Compound & Symmetry & Method & Volume [Å³ per atom] \\
\hline
AlZnLa & Imm2, orthorhombic & r2SCAN & 23 \\
Al$_{3}$PAsSb & Imm2, orthorhombic & LDA & 23 \\
Zn$_{3}$BeSeS$_{3}$ & Pmm2, orthorhombic & PBEsol & 19 \\
Mg$_{4}$Sr$_{4}$SiGe$_{3}$ & Pm, monoclinic & PET-OMAD-S (machine-learned potential) & 25 \\